| Formula | Symmetry | Case | Method | Magnetization M [μB/atom] |
|---|---|---|---|---|
| VWO5 | Amm2 | on the lattice of SnWO5 | PBEsol | 0.13 |